First-principles data

crystal & symmetry & functional & hole eff. mass (b direction) [m₀] & effective mass of holes in the a direction [m₀] \\
\hline
Li3LaCe2S6 & C2/m & DFT (r2SCAN) & 26 & 27 \\